Computed values

| Crystal | System | Method | Remark | Isotropic hyperfine constant A_iso of ¹¹⁵In [MHz] | Smallest-magnitude principal value of the ¹¹⁵In hyperfine tensor [MHz] | Principal value of A(¹¹⁵In) with the second-largest magnitude [MHz] | Principal hyperfine parameter A_ii of ¹¹⁵In (largest in magnitude) [MHz] |
|---|---|---|---|---|---|---|---|
| amorphous InGaZnO4 with a low mass density of 5.53 g cm⁻³ | In atom (neighbours O at 2.01, 2.06, 2.07 and 2.13 Å; nearest metal In at 3.18 Å; 3.41 Å from the defect) at an O vacancy (charge +1; the missing O was bonded to 1 In, 1 Ga and 1 Zn; nearest metals In at 2.3 Å, Zn at 2.3 Å, Ga at 2.6 Å, Zn at 3.2 Å and Zn at 3.4 Å) | r2SCAN | not checked against measurements; a learned potential made the glass; it may ionize in a larger cell; this method's Ga and In couplings were 30 to 70% too small in two measured radicals; the isotropic part lacks core polarization | 139 | 137 | 138 | 142 |